DFT results

Within r2SCAN, harmonic, stannite-type Cu₂ZnSnS₄ is found to have a 1D u_rms(Sn) at 298 K (r2SCAN) of 0.0905 Å.